{"formula": "CuFeSb (copper iron antimonide)", "sg": "R3m", "case": "(11-20) surface plane, 4.1 Å thin film", "xc": "r2SCAN meta-GGA", "surface energy [J/m2]": 1.0}
{"formula": "(110)-oriented Cu₂Tl₂GeTe₄ surface", "sg": "Fmm2", "case": "8.3 Å thin film", "xc": "HSE06 hybrid DFT", "surface energy [J/m2]": 0.1}
{"formula": "PtAg2", "sg": "P-3m1", "case": "(10-11) surface, 4.6 Å film", "xc": "r2SCAN meta-GGA", "surface energy [J/m2]": 1.5}
{"formula": "Zr-Ti-Rh compound Zr₂TiRh₃", "sg": "Immm", "case": "(001) surface plane, 7.3 Å thin film", "xc": "GGA-PBEsol", "surface energy [J/m2]": 1.7}
{"formula": "Pd-Cu-Zn compound Pd₃CuZn", "sg": "Cmcm", "case": "(010) surface plane, 8.3 Å thin film", "xc": "r²SCAN+SOC", "surface energy [J/m2]": 1.7}
{"formula": "(110)-oriented Mo₂Nb₂CN₃ surface", "sg": "P2/m", "case": "7.6 Å thin film", "xc": "HSE06 hybrid DFT", "remark": "doubtful: it includes the strain energy of another functional's geometry", "surface energy [J/m2]": 2.6}
{"formula": "HfCoSi (hafnium cobalt silicide)", "sg": "Pnma", "case": "(001) surface plane, 3.5 Å thin film", "xc": "BEEF-vdW", "remark": "doubtful: it includes the strain energy of another functional's geometry", "surface energy [J/m2]": 2.5}
{"formula": "Ta-Au compound Ta₂Au", "sg": "Fmmm", "case": "(100) surface plane, 9.1 Å thin film", "xc": "rev-vdW-DF2", "remark": "doubtful: it includes the strain energy of another functional's geometry", "surface energy [J/m2]": 2.6}
{"formula": "ScPt2In", "sg": "Fm-3m", "case": "(110) surface, 11.5 Å film", "xc": "DFT-LDA", "remark": "doubtful: it includes the strain energy of another functional's geometry", "surface energy [J/m2]": 1.4}
{"formula": "Zr₂C (zirconium carbide)", "sg": "R-3m", "case": "(10-11) surface plane, 11.3 Å thin film", "xc": "WC", "remark": "doubtful: it includes the strain energy of another functional's geometry", "surface energy [J/m2]": 2.3}
{"formula": "Zr2ZnAl", "sg": "Amm2", "case": "(010) surface, 8.4 Å film", "xc": "HSE12s", "remark": "doubtful: it includes the strain energy of another functional's geometry", "surface energy [J/m2]": 1.9}
{"formula": "CaRh₂B₂ (calcium rhodium boride)", "sg": "Fddd", "case": "(010) surface plane, 4.6 Å thin film", "xc": "DFT-LDA", "remark": "doubtful: it includes the strain energy of another functional's geometry", "surface energy [J/m2]": 2.0}
{"formula": "BaPdSi", "sg": "P213", "case": "(001) surface, 10.0 Å film", "xc": "MACE-MPA-0 (machine-learned potential)", "surface energy [J/m2]": 0.8}
{"formula": "LaSeCl", "sg": "Pnma", "case": "(100) surface, 15.0 Å film", "xc": "GGA-PBEsol", "surface energy [J/m2]": 0.7}
{"formula": "YPdAuIn", "sg": "F-43m", "case": "(110) surface, 9.6 Å film", "xc": "GGA-PBEsol", "surface energy [J/m2]": 1.1}
{"formula": "Hf-Ta-Ru compound Hf₂TaRu", "sg": "P4/mmm", "case": "(110) surface plane, 11.3 Å thin film", "xc": "PET-MAD-S 1.6 (machine-learned potential)", "surface energy [J/m2]": 2.3}
{"formula": "Er-Au-Sn compound ErAuSn", "sg": "P6₃mc", "case": "(10-10) surface plane, 4.0 Å thin film", "xc": "SevenNet-0 (machine-learned potential)", "surface energy [J/m2]": 0.9}
{"formula": "CsPb₂Cl₅ (cesium lead chloride)", "sg": "Immm", "case": "(100) surface plane, 6.5 Å thin film", "xc": "HSE06 hybrid DFT", "surface energy [J/m2]": 0.2}
{"formula": "Sc2Ag3", "sg": "I4/mmm", "case": "(110) surface, 7.4 Å film", "xc": "DFT-LDA", "remark": "doubtful: it includes the strain energy of another functional's geometry", "surface energy [J/m2]": 1.4}
{"formula": "Co4Cu", "sg": "R-3m", "case": "(0001) surface, 10.1 Å film", "xc": "DFT-LDA", "remark": "doubtful: it includes the strain energy of another functional's geometry", "surface energy [J/m2]": 2.8}
{"formula": "YCuS₂ (yttrium copper sulfide)", "sg": "P3m1", "case": "(11-20) surface plane, 7.7 Å thin film", "xc": "r2SCAN meta-GGA", "surface energy [J/m2]": 0.7}
{"formula": "ScRuNiSi₂ (scandium ruthenium nickel silicide)", "sg": "I-4m2", "case": "(100) surface plane, 9.6 Å thin film", "xc": "HSE12s", "remark": "doubtful: it includes the strain energy of another functional's geometry", "surface energy [J/m2]": 2.3}
{"formula": "(001)-oriented CuRb₂Cl₂Br₂ surface", "sg": "Cmce", "case": "3.6 Å thin film", "xc": "DFT-LDA", "remark": "doubtful: it includes the strain energy of another functional's geometry", "surface energy [J/m2]": 0.2}
{"formula": "(11-20)-oriented CdMgSeTe surface", "sg": "R3m", "case": "4.4 Å thin film", "xc": "GGA-PBEsol", "surface energy [J/m2]": 0.3}
{"formula": "V-Zn-Ga compound VZnGa₂", "sg": "I-4m2", "case": "(100) surface plane, 9.1 Å thin film", "xc": "GGA-PBEsol", "surface energy [J/m2]": 1.9}
{"formula": "FeCo2Pt5Ni2", "sg": "P4/mmm", "case": "(110) surface, 5.7 Å film", "xc": "EAM (force field)", "surface energy [J/m2]": 2.5}
{"formula": "Zr₂Ti₂N₃ (zirconium titanium nitride)", "sg": "C2/m", "case": "(001) surface plane, 15.3 Å thin film", "xc": "r2SCAN meta-GGA", "surface energy [J/m2]": 2.1}
{"formula": "LaRu₂P₂ (lanthanum ruthenium phosphide)", "sg": "I4/mmm", "case": "(101) surface plane, 3.8 Å thin film", "xc": "GGA-PBEsol", "surface energy [J/m2]": 1.8}
{"formula": "Zr₄PtSi (zirconium platinum silicide)", "sg": "P4/mcc", "case": "(101) surface plane, 8.3 Å thin film", "xc": "r2SCAN meta-GGA", "surface energy [J/m2]": 1.9}
{"formula": "Sc-Ni-Sn compound ScNiSn", "sg": "Pnma", "case": "(100) surface plane, 9.9 Å thin film", "xc": "GGA-PBEsol", "surface energy [J/m2]": 1.7}
{"formula": "Ba-Pd-Ag compound BaPdAg₂", "sg": "R-3m", "case": "(11-20) surface plane, 9.3 Å thin film", "xc": "TM", "remark": "doubtful: it includes the strain energy of another functional's geometry", "surface energy [J/m2]": 1.0}
{"formula": "Y5Au4Al", "sg": "P4/mmm", "case": "(110) surface, 10.1 Å film", "xc": "HSE06 hybrid DFT", "remark": "doubtful: it includes the strain energy of another functional's geometry", "surface energy [J/m2]": 1.1}